Calculated properties

[RPBE//rev-vdW-DF2] CCHCHCHCC bound to the (001) face of β-Mo2N terminated by both molybdenum and nitrogen (remark: the same calculation in rev-vdW-DF2 missed its lab check): formation energy referenced to gas-phase CH4 and H2 = 7.77 eV
[RPBE//rev-vdW-DF2] CCHC(C)CHCHCC on CN-precovered Ru(0001) (2.0 CN/nm²), 1.02 nm² surface supercell (remark: the same calculation in rev-vdW-DF2 missed its lab check on clean surfaces): formation energy referenced to gas-phase CH4 and H2 = 11.23 eV, weakening of adsorption relative to the clean surface (positive if weaker) = 0.12 eV
[HSE06 (relaxed in HSE06)] one H2O molecule incorporated in a-In2O3 (intact or as two OH groups), at a site beside a void where it rests at charge 0 as two hydroxyls, with O bonded to In at 2.14 Å, In at 2.20 Å, and O bonded to In at 2.15 Å, In at 2.22 Å, In at 2.23 Å, Fermi level at the conduction band minimum, against water vapour (remark: a learned potential made the glass; not checked against measurements, and a related check on crystals missed; without dispersion; one site in one model): energy of formation for charge state 0 = -1.20 eV
[r2SCAN] N occupying the oxygen site in a-InGaZnO4, O site with Ga, Zn and In neighbors at 1.89, 1.95 and 2.12 Å in the pristine host, Fermi level at the CBM, relative to ½N2 and ½O2 (remark: a learned potential made the glass; not checked against measurements, and a related check on crystals missed; a single hole may be bound too weakly; one site in one model): energy of formation for charge state 0 = 4.68 eV
[DD-PBE0] F on O's site in amorphous In-Ga-Zn oxide (In:Ga:Zn = 3:1:2), at an O site originally bonded to Ga at 1.80 Å, In at 2.07 Å, In at 2.24 Å, Fermi level at the conduction band minimum, against ½F2 and ½O2 (remark: a learned potential made the glass; not checked against measurements; one site in one model): energy of formation for charge state +1 = -0.91 eV
[rev-vdW-DF2] CH3C adsorbed on a (111) rhodium surface already carrying 6.0 CH3C per square nanometer, 1.01 nm² surface supercell (remark: this method missed its lab check on clean surfaces): formation energy referenced to gas-phase CH4 and H2 = 1.21 eV, weakening of adsorption relative to the clean surface (positive if weaker) = 0.38 eV
[optB88-vdW//rev-vdW-DF2] SiClF2 adsorbed on Si-terminated hexagonal MoSi2(10-11) (remark: the same calculation in rev-vdW-DF2 missed its lab check; some starts fell apart, so it may be short-lived): formation energy ΔEf with respect to gaseous HF, SiH4, HCl and H2 = -4.13 eV
[r2SCAN+rVV10//rev-vdW-DF2] single-atom B adsorbate on the Si termination of tetragonal WSi2(112) (remark: the same calculation in rev-vdW-DF2 missed its lab check; an adsorbed atom has sunk below the surface): formation energy referenced to gas-phase BH3 and H2 = -0.42 eV
[r2SCAN+rVV10//rev-vdW-DF2] SiH3SiHSiH3 on Cl-covered, Si-terminated TiSi2(111) (C54 phase, Cl coverage 10.3 nm⁻²), 1.36 nm² surface supercell (remark: the same calculation in rev-vdW-DF2 missed its lab check on clean surfaces; the surface itself rearranges; the layer rearranges into a higher form than its reference, and a lower one may exist; an adsorbed state may be short-lived; the layer has a lower arrangement that the search missed; may include a further rebuilding of the surface): formation energy referenced to gas-phase SiH4 and H2 = 0.43 eV, weakening of adsorption relative to the clean surface (positive if weaker) = 1.10 eV
[HISS] interstitial F in amorphous In-Ga oxide (In:Ga = 3:1), at a site where it rests at charge -1 as a fluoride ion, with F bonded to In at 2.09 Å, In at 2.34 Å, In at 2.37 Å, Fermi level at the conduction band minimum, against ½F2 (remark: a learned potential made the glass; not checked against measurements; one site in one model; includes a lasting rearrangement of the glass): energy of formation for charge state -1 = -3.55 eV
[r2SCAN+rVV10//rev-vdW-DF2] CH3CHC adsorbed on Co(0001) (remark: the same calculation in rev-vdW-DF2 missed its lab check): formation energy referenced to gas-phase CH4 and H2 = 3.01 eV
[r2SCAN+rVV10//rev-vdW-DF2] Rh(cyclo[CCHCHCHCH])(CO)2 adsorbed on Al/Rh-terminated RhAl(110) (remark: the same calculation in rev-vdW-DF2 missed its lab check): E_form using solid Rh and CH4, H2O and H2 gases as references = 8.88 eV
[HSE06] substitutional Cl at the O site in a-InGaZnO with In:Ga:Zn = 1:1:4, O site originally coordinated by two Zn (1.91, 1.92 Å) and one In (2.08 Å), Fermi level at the CBM, referenced to ½Cl2 and ½O2 (remark: a learned potential made the glass; not checked against measurements; one site in one model): energy of formation for charge state +1 = 0.87 eV
[HSE06] N-doped amorphous In-Ga-O (one N_O, In:Ga = 2:1), EF at CBM, vs. ½N2 and ½O2, original O-site coordination: 1 Ga (1.83 Å) + 2 In (2.03, 2.11 Å) (remark: a learned potential made the glass; not checked against measurements, and a related check on crystals missed; one site in one model): energy of formation for charge state +1 = 5.28 eV, energy of formation for charge state -1 = 4.36 eV
[RPBE//rev-vdW-DF2] CH2CHC adsorbed on Si-terminated HfSi(210) (axes b < c < a) (remark: the same calculation in rev-vdW-DF2 missed its lab check): formation energy referenced to gas-phase CH4 and H2 = 3.86 eV
[RPBE//rev-vdW-DF2] atomic Ni adsorbed on Al/Ni-terminated NiAl(110) precovered with 12.8 Al per nm², 0.94 nm² surface supercell (remark: the same calculation in rev-vdW-DF2 missed its lab check on clean surfaces): formation energy relative to Ni(s) = -1.25 eV, weakening of adsorption relative to the clean surface (positive if weaker) = -2.12 eV